compound	space group	case	functional	remark	result
S3 Se2 Te1 Zr3	P3m1, no. 156	under biaxial strain of -0.8% in the (0001) plane	rVV10	without LO-TO splitting	top zone-centre optical mode 319 cm⁻¹
ordered SrTe0.8Se0.2	C2/m, no. 12	-	SevenNet-0 (machine-learned potential)	-	enthalpy of formation -1.8 eV atom⁻¹
Cd1 La2 O6 Si1	R-3, no. 148	-	r2SCAN meta-GGA	-	low-frequency dielectric constant 26
Ge1 O6 Ti2	P-31m, no. 162	-	HSE06 hybrid DFT	-	atomic volume 10 Å^3/atom